First-principles data

Formula; System; Functional; Remark; Result
HI* decomposition into H* + I* on aluminum/nickel-terminated NiAl(110) with 7.5 I per nm² already adsorbed; 0.94 nm² cell; harmonic transition-state theory on optB88-vdW//rev-vdW-DF2; "the same calculation in rev-vdW-DF2 missed its lab check on clean surfaces' barriers; the barrier may be too high, as the path starts above the reactants' lowest state; the layer rearranges into a higher form than its reference, and a lower one may exist"; "decadic logarithm of the forward rate coefficient in s⁻¹ at 200 °C 6.8; decadic logarithm of the forward rate coefficient in s⁻¹ at 300 °C 7.8; decadic logarithm of the forward rate coefficient in s⁻¹ at 400 °C 8.6; log10 of the probability of reaction per impinging gas molecule at 300 °C, provided the layer does not block it -4.0"
reaction Rh(acac)(cod)* + O* → Rh(cod)* + CH3C(O)2CHC(CH3)O* on Rh(211) precovered with 7.9 O per nm²; 1.78 nm² cell, acac: acetylacetonate, cod: 1,5-cyclooctadiene; harmonic transition-state theory on rev-vdW-DF2; "this method missed its lab check on clean surfaces' barriers; the surface itself rearranges; the layer rearranges into a higher form than its reference, and a lower one may exist; only an estimate, as no saddle converged; may be too fast, as any rise to the separated fragments isn't counted"; "base-10 logarithm of the per-site forward rate constant in s⁻¹ at 200 °C and unit coverages -3.7; base-10 logarithm of the per-site forward rate constant in s⁻¹ at 300 °C and unit coverages -0.8; base-10 logarithm of the per-site forward rate constant in s⁻¹ at 400 °C and unit coverages 1.3"
I-elimination step cyclo[C(CH2CH3)(SiI3)CHCHCHCH]* → cyclo[C(CH2CH3)(SiI2)CHCHCHCH]* + I* on a CoSi2(110) slab with Co/Si termination; -; harmonic transition-state theory on RPBE//rev-vdW-DF2; "further bonds break past the saddle; the reactant is unbound in this method, so this means little"; "decadic logarithm of the forward rate coefficient in s⁻¹ at 200 °C 8.8; decadic logarithm of the forward rate coefficient in s⁻¹ at 300 °C 9.6; decadic logarithm of the forward rate coefficient in s⁻¹ at 400 °C 10.1"
the reaction RuCp2* → Ru(Cp)* + (Cp)* on Al-terminated RuAl(100) precovered with 6.2 CH3 per nm²; 1.61 nm² cell; harmonic transition-state theory on r2SCAN+rVV10//rev-vdW-DF2; "the same calculation in rev-vdW-DF2 missed its lab check on clean surfaces' barriers; the saddle has no imaginary mode on a rigid slab; a lower path may have been missed; DFT didn't follow the whole path; may be too fast, as any rise to the separated fragments isn't counted"; "decadic logarithm of the forward rate coefficient in s⁻¹ at 200 °C -12.3; decadic logarithm of the forward rate coefficient in s⁻¹ at 300 °C -8.0; decadic logarithm of the forward rate coefficient in s⁻¹ at 400 °C -4.9; log10 of the probability of reaction per impinging gas molecule at 300 °C, provided the layer does not block it -18.0"
the reaction CH3F* → CH3* + F* on Ir(100); -; harmonic transition-state theory on optB88-vdW//rev-vdW-DF2; the same calculation in rev-vdW-DF2 missed its lab check on barriers; "decadic logarithm of the forward rate coefficient in s⁻¹ at 200 °C -1.6; decadic logarithm of the forward rate coefficient in s⁻¹ at 300 °C 0.9; decadic logarithm of the forward rate coefficient in s⁻¹ at 400 °C 2.7; log₁₀(k_−1/s⁻¹), reverse step, per site with θ = 1 for each reacting adsorbate, T = 300 °C -4.0; reactive sticking coefficient at 300 °C (log10) -11.0"
bond-breaking step MoO2Br2* → MoOBr2* + oxygen adatom on molybdenum (110) with a preadsorbed C2H5 density of 3.6 nm⁻²; 1.12 nm² cell; harmonic transition-state theory on optB88-vdW//rev-vdW-DF2; "the same calculation in rev-vdW-DF2 missed its lab check on clean surfaces' barriers; the layer rearranges into a higher form than its reference, and a lower one may exist; may be too fast, as any rise to the separated fragments isn't counted"; "decadic logarithm of the forward rate coefficient in s⁻¹ at 200 °C 11.4; decadic logarithm of the forward rate coefficient in s⁻¹ at 300 °C 11.5; decadic logarithm of the forward rate coefficient in s⁻¹ at 400 °C 11.7; log10 of the probability of reaction per impinging gas molecule at 300 °C, provided the layer does not block it 0.0"
C–SiI3 bond scission in cyclo[CH(SiI3)CHCHCHCH]* giving (Cp)* + SiI3* on Si/Ti-terminated C54-TiSi2(131) (lattice axes a < b < c); -; harmonic transition-state theory on r2SCAN+rVV10//rev-vdW-DF2; "the same calculation in rev-vdW-DF2 missed its lab check on barriers; it probably has a faster way to split"; "decadic logarithm of the forward rate coefficient in s⁻¹ at 200 °C 10.8; decadic logarithm of the forward rate coefficient in s⁻¹ at 300 °C 11.2; decadic logarithm of the forward rate coefficient in s⁻¹ at 400 °C 11.5; log₁₀(k_−1/s⁻¹), reverse step, per site with θ = 1 for each reacting adsorbate, T = 300 °C -11.4; reactive sticking coefficient at 300 °C (log10) 0.0"
dissociation of adsorbed CCHCHCHCHC into adsorbed CCHCHCCHC and H on Mo/Si-terminated tetragonal MoSi2(110); -; harmonic transition-state theory on r2SCAN+rVV10//rev-vdW-DF2; "the same calculation in rev-vdW-DF2 missed its lab check on barriers; the barrier may be too low, as DFT didn't follow the whole path"; "decadic logarithm of the forward rate coefficient in s⁻¹ at 200 °C 3.8; decadic logarithm of the forward rate coefficient in s⁻¹ at 300 °C 5.5; decadic logarithm of the forward rate coefficient in s⁻¹ at 400 °C 6.7; log₁₀(k_−1/s⁻¹), reverse step, per site with θ = 1 for each reacting adsorbate, T = 300 °C 6.2"
Pt(CH2)(CH3)(CO)2* fragmentation step giving Pt(CH3)(CO)2* + CH2* on an Pt(111) slab; -; harmonic transition-state theory on RPBE//rev-vdW-DF2; "a bond is so stretched that an adsorbate may be little more than its pieces; a ligand is bound by another atom than usual; the barrier may be far too high, as the path may not begin at the reactant's lowest pose"; "decadic logarithm of the forward rate coefficient in s⁻¹ at 200 °C 6.0; decadic logarithm of the forward rate coefficient in s⁻¹ at 300 °C 7.4; decadic logarithm of the forward rate coefficient in s⁻¹ at 400 °C 8.3"
reaction Si3H8* → SiH3SiH2* + SiH3* on the Co/Si termination of CoSi(100) precovered by Cp at 1.9 per nm²; 1.56 nm² cell; harmonic transition-state theory on r2SCAN+rVV10//rev-vdW-DF2; "the same calculation in rev-vdW-DF2 missed its lab check on clean surfaces' barriers; an adsorbate has partly split; an adsorbed state may be short-lived; it may split as it lands; the slab's lower magnetic state isn't used"; "decadic logarithm of the forward rate coefficient in s⁻¹ at 200 °C 7.9; decadic logarithm of the forward rate coefficient in s⁻¹ at 300 °C 8.8; decadic logarithm of the forward rate coefficient in s⁻¹ at 400 °C 9.4"
elementary step CH3CH2I* ⟶ C2H5* + I* on a Ru(0001) surface precovered with 1,5-cyclooctadiene at 1.3 nm⁻²; 1.59 nm² cell, cod: 1,5-cyclooctadiene; harmonic transition-state theory on r2SCAN+rVV10//rev-vdW-DF2; "the same calculation in rev-vdW-DF2 missed its lab check on clean surfaces' barriers; further bonds break past the saddle"; "decadic logarithm of the forward rate coefficient in s⁻¹ at 200 °C 12.1; decadic logarithm of the forward rate coefficient in s⁻¹ at 300 °C 12.2; decadic logarithm of the forward rate coefficient in s⁻¹ at 400 °C 12.3; log₁₀(k_−1/s⁻¹), reverse step, per site with θ = 1 for each reacting adsorbate, T = 300 °C -3.2"
reaction NH* → H* + N* on Al/Cu-terminated θ-CuAl2(101); -; harmonic transition-state theory on rev-vdW-DF2; this method missed its lab check on barriers; "decadic logarithm of the forward rate coefficient in s⁻¹ at 200 °C 1.3; decadic logarithm of the forward rate coefficient in s⁻¹ at 300 °C 3.4; decadic logarithm of the forward rate coefficient in s⁻¹ at 400 °C 4.9"
N(CH3)2 loss from AlH2(N(CH3)2)* to give AlH2* + N(CH3)2* on Ni2Al3(10-11) (Al-terminated); -; harmonic transition-state theory on RPBE//rev-vdW-DF2; only an estimate, as no saddle converged; "decadic logarithm of the forward rate coefficient in s⁻¹ at 200 °C 5.9; decadic logarithm of the forward rate coefficient in s⁻¹ at 300 °C 7.1; decadic logarithm of the forward rate coefficient in s⁻¹ at 400 °C 8.0; log₁₀(k_−1/s⁻¹), reverse step, per site with θ = 1 for each reacting adsorbate, T = 300 °C 7.2; reactive sticking coefficient at 300 °C (log10) 0.0"
the reaction CH3* → CH2* + H* on Si-terminated IrSi(011) (axes b < a < c) precovered with 8.9 CH3 per nm²; 1.57 nm² cell; harmonic transition-state theory on RPBE//rev-vdW-DF2; the layer has a lower arrangement that the search missed; "decadic logarithm of the forward rate coefficient in s⁻¹ at 200 °C 9.3; decadic logarithm of the forward rate coefficient in s⁻¹ at 300 °C 10.0; decadic logarithm of the forward rate coefficient in s⁻¹ at 400 °C 10.4; log₁₀(k_−1/s⁻¹), reverse step, per site with θ = 1 for each reacting adsorbate, T = 300 °C 4.5"